Computed values

Boltzmann equation in r²SCAN+U, with Ca's mass set to 232 run on tetragonal CaThV₂O₈ in I4̄, temperature: 300, mass of: Ca, mass: 232.0 finished: relative contribution of four-phonon processes to the scattering of heat-carrying modes at 300 K, from the r²SCAN+U Boltzmann transport equation with the atomic mass of one element modified = 4.1 %, phonon mean free path at 50% cumulative lattice thermal conductivity at 300 K (BTE, r2SCAN+U, one element's mass changed) = 48.3 nm, a-axis lattice thermal conductivity at 300 K (BTE, r2SCAN+U, atomic mass of one element modified) = 2.61 W/m·K, b-axis lattice thermal conductivity κ_l at T = 300 K from Boltzmann transport theory in r2SCAN+U, with one element assigned a different mass = 2.61 W/m·K, c-axis lattice thermal conductivity at 300 K from the Boltzmann transport equation in r2SCAN+U with the atomic mass of one element modified = 2.11 W/m·K